First-principles data

crystal & system & theory & remark & bond length O-Si [Å] & bond length O-Mo (to the adsorbate) [Å] \\
\hline
α-cristobalite SiO2(101) with 4.9 single silanols per nm² & surface O atom (bonded to Si, and to Mo of the adsorbate; level with the adsorbate-free surface's top heavy atom) beside the adsorbed product of the step O-MoOCl3* + H → O-MoOCl2* + HCl (earlier: MoOCl4 binds at O-H and loses Cl as HCl), coverage 0.61 per nm² & r²SCAN+rVV10 & the product may have lower forms & 1.61 & 1.91 \\